Q: What does DFT (LDA) give for Ag3Cu3N2 (space group P-4m2) ([110] axis strained by +1.5%, remaining dimensions unchanged)?
A: The hole conductivity effective mass (directional harmonic mean) is 0.272 m_e.

Task: estimate the DFT-PBE result for Ga4AlAs5 (space group I-4m2).
Answer: m_e* 0.03 m_e

Q: What does DFT-r2SCAN give for Ge5Si7 (space group P3m1)?
A: The calculated E_gap is 0.73 eV.

Task: estimate the DFT-PBEsol result for LiCaGa (space group P-6m2).
Answer: mean atomic volume 22.5 Å3/atom

Task: estimate the DFT-PBE result for Sn4S7Se (space group R3m) (ε_[0001] = -2%, uniaxial).
Answer: m_e* 0.42 m_e

Task: estimate the DFT (LDA) result for MoWS2Se2 (space group P3m1) (remark: doubtful: it includes the strain energy of another functional's geometry).
Answer: E_f -0.86 eV atom⁻¹

Q: What does rev-vdW-DF2 give for tetragonal BiFeO3 (biaxially strained by +3% in the (001) plane)?
A: The strain along the (001) plane normal is -4.413 %.

Task: estimate the PET-OMat-S (machine-learned potential) result for Ta3Cu (space group Pm-3m).
Answer: incompressibility 179 GPa

Task: estimate the AM05 result for BiScO3 (space group R3m) (under 5 GPa) (remark: doubtful: it includes the strain energy of another functional's geometry).
Answer: H − H(R3c) 58.69 meV per atom

Q: What does vdW-DF-C09 give for SrSnZr2O6 (space group P4/mmm)?
A: The E_f is -3.13 eV atom⁻¹.

Task: estimate the DFT (LDA) result for Pb2GaSbO6 (space group P4/mmm).
Answer: calculated E_gap 0.37 eV

Q: What does WC give for Ta4Nb4As3P5 (space group Pm) (ε_[100] = +0.8%, uniaxial)?
A: The density of states N(E) averaged over approximately E_F ± 0.4 eV is 0.240 states/eV per atom.

Task: estimate the SevenNet-l3i5 (machine-learned potential) result for Be (space group P63/mmc).
Answer: c44 66.84 GPa, VRH Poisson's ratio 0.301, longitudinal acoustic velocity (polycrystalline average) 10.74 km/s, isotropic aggregate V_S 5.730 km/s and Θ_D (elastic) 955.1 K
Measurements on it find a C44 of 162.5 GPa (hcp, single crystal), a Poisson's ratio of 0.05 (isotropic), a longitudinal speed of sound of 12900 m/s (typical value), a transverse speed of sound of 8.88 km/s (isotropic) and a Debye temperature of 1000 K (hcp, moderate-temperature value).

Q: What does DFT (LDA) give for Ge2C (space group P3m1)?
A: The density of states N(E) averaged over approximately E_F ± 0.2 eV is 0.159 states/eV per atom.

Task: estimate the DFT-r2SCAN result for cubic ZnS.
Answer: calculated direct gap E_g,dir 2.868 eV
In the lab, it shows a band gap of 3.6 eV (sphalerite, at Γ).

Task: estimate the EAM (force field) result for TiAgAl2 (space group R3m).
Answer: lowest q = 0 optical phonon frequency ν_opt (minus sign if imaginary) 62.61 cm⁻¹

Q: What does DFT-PBE give for Mg2Bi (space group P6/mmm)?
A: The mean atomic volume is 26.2 Å3/atom.

Q: What does PBE0 give for H2CoO2 (space group C2/m)?
A: The calculated E_gap is 4.55 eV.

Q: What does DFT-r2SCAN give for ScBi (space group Fm-3m)?
A: The mean atomic volume is 27.3 Å3/atom.

Task: estimate the SevenNet-0 (machine-learned potential) result for Ba2ScTaO6 (space group Amm2).
Answer: E_f -3.18 eV atom⁻¹

Q: What does DFT-PBEsol give for stishovite (SiO2) (under 4 GPa)?
A: The lowest q = 0 optical phonon frequency ν_opt (minus sign if imaginary) is 211.6 cm⁻¹ and the mean clamped-ion dielectric constant is 3.462.
In the lab, SiO2 (phase not stated) at ambient pressure shows an electronic permittivity of 2.3 (from n squared).

Task: estimate the PET-MAD-S 1.6 (machine-learned potential) result for CaAgAs (space group P-62m) (-0.8% biaxial strain in the (0001) plane).
Answer: energy difference ΔE with respect to the unstrained lattice 1.098 meV per atom and average of the two in-plane principal stresses (tension taken as positive) -1.046 GPa

Q: What does DFT (LDA) give for Sc3AlN4 (space group Cmmm)?
A: The d_max from Sc to its first coordination shell is 2.229 Å.

Task: estimate the DFT-PBEsol result for wurtzite HgSe (space group P63mc).
Answer: ρ 7.991 g/cm3, ⟨d_NN⟩ 2.660 Å, unit cell dimension a 4.346 Å, unit-cell parameter c 7.105 Å and Hg-site bond length averaged over the 4 nearest neighbours 2.662 Å
Measurements on HgSe (zincblende, F-43m) find a density of 8.24 g/cm³.